Simulation summary

When a random atom in amorphous phase of In-Ga-Zn-O with 1:3:2 cation stoichiometry (pristine) is calculated with HSE06 ΔSCF on r2SCAN geometries (remark: not checked against measurements; a learned potential made the glass), the mean Ga 2p core-level binding-energy shift over 12 sites (relative to the Ga mean in the defect-free film) is -0.01 eV, the lowest Ga 2p core-level shift among 12 sites, relative to the mean Ga 2p binding energy of the defect-free film is -0.56 eV, the Eb(Ga 2p, highest of 12 sites) − Eb(Ga 2p, defect-free film mean) is 0.34 eV, the 1-sigma scatter of the gallium 2p core-electron binding energy shift (ΔCEBE) across 12 sites is 0.23 eV, the mean In 3d core-level binding-energy shift over 12 sites (relative to the In mean in the defect-free film) is -0.18 eV and the lowest In 3d core-level shift among 12 sites, relative to the mean In 3d binding energy of the defect-free film is -0.51 eV. When a Mn dopant on a B site (Mn_B) in h-boron nitride (μi = μi(pure element) for every species) is calculated with r2SCAN+rVV10 with HSE06 band edges (remark: not converged with the cell's size; not checked against measurements), the energy of defect formation with the Fermi level at the gap centre is 5.18 eV and the equilibrium charge state for a mid-gap Fermi level is 0.00 e.